Simulation summary

DFT-r2SCAN predicts that Zr5Sb3As (P63/mcm) has a DOS within ~0.4 eV of E_F of 0.529 states/eV per atom.
SOGGA predicts that Ti substituting for Sc (next to 2 As, 3 Sb and 1 Te) in Sc4Sb2AsTe (P2/m) (1 in 16) has a DOS within ~0.4 eV of E_F of 0.405 states/eV per atom, an electron spin polarization in an energy window around E_F of 6.87 %, a net spin magnetisation per cell of 0.809 Bohr magnetons and a maximum spin magnetic moment on a single atom of 0.568 Bohr magnetons.